HSE06 hybrid DFT run on 3C-silicon carbide (space group F4̄3m), point defect Sr_C (remark: a further charge may be stable) finished: highest stable charge = 4 e, lowest stable charge = 0.00 e